crystal; symmetry; system; method; result
CN₄Si₂; Aea2, no. 41; interstitial Pd atom; r²SCAN; "Bader charge of the Pd atom in charge state +2 0.80 e; Bader charge of the Pd atom in charge state +1 0.57 e; Bader charge of the Pd atom in charge state 0 0.21 e; Bader charge of the Pd atom in charge state -1 0.32 e; Bader charge of the Pd atom in charge state -2 0.32 e"
MgO₂Zn; Pmc2₁, no. 26; interstitial Pd atom, alloy with an ordered atomic arrangement; r²SCAN; "Bader charge of the Pd atom in charge state +3 0.98 e; Bader charge of the Pd atom in charge state +1 0.29 e; Bader charge of the Pd atom in charge state 0 -0.06 e"